r2SCAN-D4//ωB97X-D3(BJ) run on product complex of the gas-phase protolysis TaH3Cp2 + PH3 → TaH3(PH2)Cp + CpH, singlet (remark: not checked against measurements) finished: enthalpy change from the free reactants at 298 K = 147.7 kJ/mol